OsAl in Pm-3m, no. 221, no deviation from stoichiometry by PBEsol + transition-state theory with r2SCAN vibrations (remark: the same calculation in r2SCAN missed its lab check on diffusion in compounds; a lower path may exist) → Arrhenius activation energy of the Os net-transport diffusion coefficient (not the tracer one) at 300 °C 4.50 eV, lg D of Os at 100 °C, mass-transport diffusivity rather than tracer diffusivity, D in cm² s⁻¹ -62.2, lg D of Os at 300 °C, mass-transport diffusivity rather than tracer diffusivity, D in cm² s⁻¹ -41.0, lg D of Os at 400 °C, mass-transport diffusivity rather than tracer diffusivity, D in cm² s⁻¹ -35.1
Os2Al3 in I4/mmm, no. 139, no deviation from stoichiometry by RPBE + transition-state theory with r2SCAN vibrations (remark: the same calculation in r2SCAN missed its lab check on diffusion in compounds; a lower path may exist; uses lower magnetic states in which it wasn't relaxed) → Ea of Os net-transport diffusivity (not tracer) at 300 °C, ⊥ c 3.87 eV, log10[D_Os (cm² s⁻¹)] for net mass transport, not tracer diffusion, at 100 °C, ⊥ c -55.0, log10[D_Os (cm² s⁻¹)] for net mass transport, not tracer diffusion, at 300 °C, ⊥ c -36.7, log10[D_Os (cm² s⁻¹)] for net mass transport, not tracer diffusion, at 400 °C, ⊥ c -31.7